DFT results

1. O impurity at an interstitial site in the Σ75 asymmetric GB of fcc Ir, θ = 52.2°, (3 -4 0)/(2 -11 10), stability rank 42 (of 132 sites, from the most stable down) by ML interatomic potential, 0.9 solute atoms per nm² of area: r2SCAN (remark: not checked against measurements) solute segregation energy with respect to the most stable solute site in bulk Ir (negative for attraction) -0.99 eV